Computed values

Formula & Symmetry & Case & Theory & Remark & Result \\
\hline
lutetium(III) oxide & No. 167 & (0001) face, 7.4 Å slab & MACE-MPA-0 (machine-learned potential) & - & surface energy per unit area 1.51 J m⁻² \\
K2NiF4-type calcium orthosilicate & No. 139 & gold dopant on a calcium site (Au(Ca)), 1/10 substitution & r2SCAN meta-GGA & - & net magnetic moment of the simulation cell (spin only) 0.999 μB; maximum local spin moment 0.427 μB \\
Sr6SeTe5 & No. 12 & - & DFT (PBEsol) & doubtful & CBM effective mass 0.34 m₀ \\
tantalum platinum telluride TaPtTe5 & No. 11 & neutral vacant tellurium site (Va(Te)) (2-fold site), 28-atom supercell, elemental reference states & r2SCAN meta-GGA & doubtful: it includes the strain energy of another functional's geometry & defect formation enthalpy ΔHf 1.65 eV \\